Simulation summary

orthorhombic TaTi$_4$Nb$_4$ (Fmm2)
functional: DFT-r2SCAN
density: 7.809 g/cm³
mean distance to the nearest neighbour: 2.772 Å
lattice constant a: 4.621 Å
lattice constant b: 14.00 Å
lattice constant c: 9.785 Å
mean distance from Ta to its 8 nearest neighbours: 2.827 Å

monoclinic TeSePtS$_6$ (Cm)
functional: HSE06+D3
density: 4.753 g/cm³
mean distance to the nearest neighbour: 2.387 Å
lattice constant a: 11.97 Å
lattice constant b: 3.543 Å
lattice constant c: 10.86 Å
β of the conventional cell: 115.7 °

YLuAu6 (Pmm2)
functional: DFT-r2SCAN
density: 15.44 g/cm³
mean distance to the nearest neighbour: 2.937 Å
lattice constant a: 4.982 Å
lattice constant b: 6.139 Å
lattice constant c: 5.085 Å
mean distance from Y to its 12 nearest neighbours: 3.034 Å

Cd8O2SeS5 (Pm)
functional: DFT-HSE06
density: 5.210 g/cm³
mean distance to the nearest neighbour: 2.347 Å
lattice constant a: 6.562 Å
lattice constant b: 8.100 Å
lattice constant c: 7.020 Å
β of the conventional cell: 90.04 °